Computed values

Sc2PdGe in No. 11 / r2SCAN / transport spin polarization (negative if minority spins dominate): 0.00 % / minimum directional plasma frequency: 0.82 eV / intraband plasma frequency maximised over crystal directions: 2.72 eV / resistivity–MFP product: 68.5 10⁻¹⁶ Ω m² / resistivity times electron mean free path along the axis where the product is smallest: 34.3 10⁻¹⁶ Ω m² / highest ρλ among the transport axes: 171.1 10⁻¹⁶ Ω m²
orthorhombic lanthanum scandate in No. 62, (001) surface / r2SCAN / surface energy γ: 1.31 J/m²
GeAs4Te7 in No. 164, (0001) surface / r²SCAN+D4 / surface energy γ: 0.14 J/m²
Ni2Ge in P63/mmc / r²SCAN, with independent particles / film extinction coefficient at 365 nm: 1.86 / real part of the film's complex refractive index at 365 nm: 2.52